Simulation summary

Crystal & Symmetry & System & Theory & Distance of the N defect from the nearest ideal Pt lattice position [Å] \\
\hline
trigonal Pt2Al3 & P-3m1 & N at a vacancy of Pt near Pt on Al's site, replacing one 1a Al atom & DFT-r2SCAN & 1.29 \\